First-principles data

Ba3Ta2S7 (space group I4/mmm) / r²SCAN / crystallographic density Dx 5.59 g/cm^3 / decomposition energy ΔEd (compound minus competing phases) 41 meV/atom / cohesive energy of the solid 5.40 eV atom⁻¹ / total density of states (TDOS) at EF 0.21 per eV per atom
BiGa2As (space group I-42d, No. 122) / r²SCAN+rVV10 / crystallographic density Dx 6.60 g/cm^3 / decomposition energy ΔEd (compound minus competing phases) 33 meV/atom / cohesive energy of the solid 3.10 eV atom⁻¹ / total density of states (TDOS) at EF 0.00 per eV per atom
Hf23GaN12 (space group Pmm2, No. 25) / r²SCAN / crystallographic density Dx 13.05 g/cm^3 / decomposition energy ΔEd (compound minus competing phases) 133 meV/atom / cohesive energy of the solid 7.00 eV atom⁻¹ / total density of states (TDOS) at EF 0.41 per eV per atom
PdMg15Si8O32 (space group R-3m, No. 166) / r²SCAN0 / crystallographic density Dx 3.85 g/cm^3 / decomposition energy ΔEd (compound minus competing phases) 68 meV/atom
Sn2Rh2Hf (space group Pmmn, No. 59) / r²SCAN / crystallographic density Dx 10.65 g/cm^3 / decomposition energy ΔEd (compound minus competing phases) 21 meV/atom / cohesive energy of the solid 5.45 eV atom⁻¹ / total density of states (TDOS) at EF 0.41 per eV per atom
Cu2Ca3O5 (space group Immm, No. 71) / r²SCAN+rVV10 / crystallographic density Dx 4.54 g/cm^3 / decomposition energy ΔEd (compound minus competing phases) 4 meV/atom / cohesive energy of the solid 5.22 eV atom⁻¹
CaCs2F4 (space group I4/mmm, No. 139) / r²SCAN+rVV10 / crystallographic density Dx 4.33 g/cm^3 / decomposition energy ΔEd (compound minus competing phases) -1 meV/atom / cohesive energy of the solid 4.59 eV atom⁻¹
Sr23CaHf4O32 (space group Cmmm) / r²SCAN / crystallographic density Dx 5.27 g/cm^3 / decomposition energy ΔEd (compound minus competing phases) 29 meV/atom / cohesive energy of the solid 5.84 eV atom⁻¹
Al15Ir24La8Si (space group Cmm2, No. 35) / PBEsol / crystallographic density Dx 12.37 g/cm^3 / decomposition energy ΔEd (compound minus competing phases) 57 meV/atom / total density of states (TDOS) at EF 0.63 per eV per atom
ω-WB2 / PBEsol / crystallographic density Dx 12.56 g/cm^3 / decomposition energy ΔEd (compound minus competing phases) 14 meV/atom / total density of states (TDOS) at EF 0.26 per eV per atom; vs experiment: WB2 (hexagonal): density 12.75 g/cm³
BeZr18C12 (space group Cm, No. 8), no spin / r²SCAN / crystallographic density Dx 6.21 g/cm^3 / cohesive energy of the solid 7.13 eV atom⁻¹ / total density of states (TDOS) at EF 0.485 per eV per atom
SnAg5Mg2 (space group Pbam, No. 55) / MS2 / crystallographic density Dx 8.12 g/cm^3 / total density of states (TDOS) at EF 0.28 per eV per atom